monoclinic HfO2 (space group P21/c), Lu on Hf's site next to Ta on Hf's site, in its lowest form at each charge / DFT-HSE06 (remark: the supercell may bias an open shell's anisotropy; not checked against measurements) / dE_f/dε_∥ ((001) biaxial strain, tension positive, charge state +1, E_F = E_VBM) -27 meV/% / formation energy strain slope, uniaxial tension ∥ [100], q = +1, E_F − E_VBM = 0 -3 meV/%
wurtzite aluminum nitride, Y(Al)–Sc(Al) pair, charge -1, spin 1/2, about C1 symmetry, nucleus: Al with 4 N at 1.85 to 1.90 Å, 3.16 Å from the atom with the most spin / PBEsol on HSE06 geometries / ²⁷Al quadrupolar coupling constant -2.62 MHz / net spin within the atom's Voronoi cell 0.007 electrons